Crystal & Space group & Method & Volume [Å³ per atom] \\
\hline
La$_{4}$TeSe$_{3}$At$_{4}$ & Cm, no. 8 & r2SCAN+D3(BJ)-ATM & 40.4 \\